Calculated properties

Pd8As (Cmmm) / r²SCAN / volume: 15.5 Å³/atom
FePdAl2 (No. 225), spin polarization neglected / r²SCAN+rVV10 / formation energy: -0.46 eV/atom
TiNb4Te2Se6 (0001) (No. 194) / GGA-PBEsol / surface energy: 0.70 J/m2
zinc-blende manganese mononitride (111), spin polarization neglected / GGA-PBEsol / surface energy: 1.46 J/m2
ScGaHfO5 (C2/c) / r²SCAN / calculated least direct gap: 4.96 eV
NaBaBO3 (201) (No. 12) / r²SCAN / surface energy: 0.72 J/m2
BaPF (No. 11) / r²SCAN / formation energy: -2.49 eV/atom
PbPdSe (P213) / r²SCAN / bulk modulus: 85 GPa
InTiIrO5 (P-1) / r²SCAN+U / calculated band gap: 1.27 eV
MoAl4C3 (No. 2) / r²SCAN / density: 3.55 g/cm³ / energy above competing phases: 150 meV/atom / cohesive energy: 5.44 eV/atom / states at Fermi level: 0.22 per eV per atom
LiAgGeO2 (No. 1) / r²SCAN / magnetic moment: 0.00 μB/atom
LiAgF4 (No. 15) / r²SCAN / energy to give off F2: 2.03 eV per molecule / mass that the first step gives off as F2: 10 %
K2Mn7Fe4O20(OH)2 (P-1) / r²SCAN+U / calculated least direct gap: 1.25 eV
ZnHfRuO6 (No. 14) / r²SCAN (remark: the magnetic order is undecided) / magnetic moment: 0.00 μB/atom
YZn2MoO6 (Pca21) / r²SCAN / largest atomic moment: 0.38 μB / magnetisation: 0.00 T / lead of parallel spins over the best other order: -16.7 meV per magnetic atom
CuZnGaS3 (No. 24) / r²SCAN / magnetic moment: 0.00 μB/atom